Calculated properties

With transition-state theory on PBEsol with r2SCAN+rVV10's prefactor, we obtain for a single Ni adatom on Cu(100) under 3% of biaxial tension (remark: not checked against measurements) a rate per path of hopping in the easiest direction (25 °C) of 0.00047 s⁻¹, a rate per path of hopping in the easiest direction (100 °C) of 0.76 s⁻¹, a rate per path of hopping in the easiest direction (250 °C) of 3500 s⁻¹ and a rate per path of hopping in the easiest direction (400 °C) of 370000 s⁻¹. Calculations on a P adatom on Mo(211) with transition-state theory on RPBE with r2SCAN+rVV10's prefactor (remark: the same calculation in r2SCAN+rVV10 missed its lab check on barriers) yield a rate per path of hopping in the easiest direction (25 °C) of 4300 s⁻¹, a rate per path of hopping in the easiest direction (100 °C) of 280000 s⁻¹, a rate per path of hopping in the easiest direction (250 °C) of 3.2e+07 s⁻¹ and a rate per path of hopping in the easiest direction (400 °C) of 4.5e+08 s⁻¹. With transition-state theory on r2SCAN+rVV10 with PBEsol's prefactor, we obtain for Co/Co(2 ML)/Rh(111) (single adatom, pseudomorphic film) (remark: not checked against measurements; a lower route may have been missed; it's partly embedded in the top layer; the added element's arrangement is assumed) a rate per path of hopping in the easiest direction (25 °C) of 7.4e+07 s⁻¹, a rate per path of hopping in the easiest direction (100 °C) of 7.4e+08 s⁻¹, a rate per path of hopping in the easiest direction (250 °C) of 1e+10 s⁻¹ and a rate per path of hopping in the easiest direction (400 °C) of 4.3e+10 s⁻¹. Calculations on Al_1 on clean GaAs(110) with transition-state theory on PBEsol with r2SCAN+rVV10's prefactor (remark: the same calculation in r2SCAN+rVV10 missed its lab check on barriers) yield a rate per path of hopping in the easiest direction (25 °C) of 1.9e+06 s⁻¹, a rate per path of hopping in the easiest direction (100 °C) of 3.4e+07 s⁻¹, a rate per path of hopping in the easiest direction (250 °C) of 9.2e+08 s⁻¹ and a rate per path of hopping in the easiest direction (400 °C) of 5.7e+09 s⁻¹.